* Cu3 Mn1 Pd4 (space group P4/mmm): r2SCAN+rVV10 (remark: not the ground state) average DOS within approximately ±0.4 eV of the Fermi level 0.364 states/eV per atom, degree of spin polarisation around E_F 0.49 %, maximum site-projected spin moment 4.202 μ_B
* Al1 Pd4 Zn1 Zr2 (space group P-3m1), point defect Co_Pd (next to 4 Pd, 3 Zn and 4 Zr), 1 of 16 replaced: BLYP average DOS within approximately ±0.4 eV of the Fermi level 0.595 states/eV per atom
* Au1 Ca4 Pt1, (101)-cut slab, ~12 Å thick ({111} of the parent cubic lattice), outermost Ca replaced by Y: HSE06 average DOS within approximately ±0.2 eV of the Fermi level 0.774 states/eV per atom
* As1 Co2 Te2 (space group P63/mmc), atomically thin sheet, 1L: r2SCAN+rVV10 calculated band-gap energy 0.00 eV
* (10-10) Ti2GaN MAX phase surface, 10.3 Å thick film: PET-OMat-S (machine-learned potential) specific surface energy 2.30 J m-2
* (001) orthorhombic lanthanum yttrium oxide surface, 8.8 Å thick film: r2SCAN specific surface energy 1.23 J m-2
* Au1 Ni4 Zn3 (space group Pmma), neutral point defect Au_Zn (site 2 of 3), 32 atoms per supercell: PBEsol average DOS within approximately ±0.4 eV of the Fermi level 0.659 states/eV per atom
* CaTa2O6 (space group C2/m), (010) surface, 5.7 Å film: r2SCAN electron affinity 2.35 eV